{"formula": "NbWO4", "sg": "Cmmm", "xc": "GGA-PBE", "bulk elastic modulus [GPa]": 258}
{"formula": "SiC3", "sg": "Imm2", "xc": "r²SCAN", "bulk elastic modulus [GPa]": 288}